Computed values

Q: What does r2SCAN+SOC give for rock-salt LaS (Fm-3m)?
A: The theoretical band-gap energy is 0.00 eV.
Measurements on it find a band gap of 0 eV (a metal, no gap).

Q: What does HSE06 hybrid DFT give for CsTl2NbSe4 (I-42m) (with the lattice vectors of RbTl2NbSe4)?
A: The theoretical band-gap energy is 2.73 eV.

Task: estimate the AM05 result for Ge3C (R-3m) (+1.6% biaxial strain in the (0001) plane).
Answer: theoretical band-gap energy 0.00 eV

Task: estimate the optB86b-vdW result for Hf2WIn (P4/mmm).
Answer: theoretical band-gap energy 0.00 eV